Computed values

Formula, Space group, Theory, ΔH_f [eV per atom]
Zn2Cd2MgTe5, R3m, MACE-MPA-0 (machine-learned potential), -0.56